First-principles data

gaseous MnEt(CO)4⁺, doublet, cation of: tetracarbonyl(ethyl)manganese
functional: ωB97X-D3(BJ)
shortest Mn–C bond length (central atom to ligand): 1.911 Å
longest Mn–C distance from the central atom to a ligand: 2.026 Å
minimum bond angle θ(C–Mn–C): 85 degrees
widest angle at manganese between two Mn–C bonds: 177 degrees

gaseous MnEt(CO)5⁻, doublet, anion of: pentacarbonyl(ethyl)manganese
functional: ωB97X-D3(BJ)
shortest Mn–C bond length (central atom to ligand): 1.791 Å
longest Mn–C distance from the central atom to a ligand: 2.309 Å
minimum bond angle θ(C–Mn–C): 81 degrees
widest angle at manganese between two Mn–C bonds: 177 degrees